Simulation summary

formula  symmetry  case  method  remark  result
HfZr4TiN6  P3m1  Sn on the Zr site (site 1 of 4), 1 of 16 replaced  r²SCAN+rVV10+SOC  -  energy of substitution 6.65 eV
SrMgAlSn2  I-4m2  -  DFT-PBEsol  -  N(E) within ~0.4 eV of EF 0.354 states/eV per atom
Be2ZnSe3  Cc  As substituting for Se (site 1 of 3), 1 in 18  DFT-r2SCAN  -  energy of substitution 2.44 eV
cesium tetrafluoroantimonate(III)  C2  -  DFT (LDA)  doubtful: it relaxed to a cell whose proportions differ from the given one's by over 8%  mh* (harmonic average over directions) 5.902 mₑ